Calculated properties

Within r2SCAN meta-GGA, ordered Ge$_{0.125}$Si$_{0.875}$ (space group Pm, monoclinic) is found to have an a-axis lattice constant of 6.363 Å, a unit-cell edge length b of 3.849 Å, a lattice constant c of 6.661 Å and a β (conventional cell) of 90.00 °. Within DFT (PBE), Pb$_2$SnS$_2$Se (space group I4mm, tetragonal) is found to have an a-axis lattice constant of 4.266 Å, a lattice constant c of 18.52 Å, a density ρ of 6.662 g/cc, an average nearest-neighbor distance of 2.820 Å and an average distance from Se to its 5 nearest neighbors of 3.027 Å. An O dopant on a N site (ON) in TaMoN$_2$ (space group P6$_3$/mmc, hexagonal) (1 out of 16) was studied in DFT (PBE), where its a-axis lattice constant equals 2.907 Å, its lattice constant c equals 11.53 Å, its average distance from the dopant site to its 6 nearest neighbors equals 2.283 Å and its relative change in mean atomic volume equals 0.380 %. In the lab, HfFe2 (Fd-3m) shows a = 7.028 Å (C15, 298 K). Within DFT (PBE), C15 HfFe$_2$ is found to have an a-axis lattice constant of 6.991 Å.